Computed values

Calculations on As replacing Ge (As_Ge) in Sc10Ge3Te3 [No. 157] (on 1 of 9 sublattice sites) with WC yield a density of states N(E) averaged over approximately E_F ± 0.4 eV of 0.819 states/eV per atom.